- M-phase (P21/c) HfO2 (111) film with 5 layers of metal ions and vacuum on both sides, clean slab: r2SCAN+rVV10 (remark: not checked against measurements) surface stress fxx (x along the 7.26 Å cell edge, tensile > 0) 4.84 N/m, surface stress perpendicular to the 7.26 Å cell edge (tensile positive) 2.11 N/m, absolute shear surface stress along the 7.26 Å lattice vector 1.43 N/m